formula & space group & case & theory & shortest Ge-Ge distance (among the unstrained crystal's neighbours, at the highest stress) [Å] & longest Ge-Ge distance (among the unstrained crystal's neighbours, at the highest stress) [Å] & shortest Ge-Si distance (among the unstrained crystal's neighbours, at the highest stress) [Å] & longest Ge-Si distance (among the unstrained crystal's neighbours, at the highest stress) [Å] \\
\hline
Ge & Fd-3m & ordered Si-for-Ge substitution (1 per 32 Ge sites), I-43m Ge₃₁Si cell, zero net charge, [111] tensile loading, transverse and shear stresses relaxed & DFT (r2SCAN) & 2.49 & 2.87 & 2.44 & 2.79 \\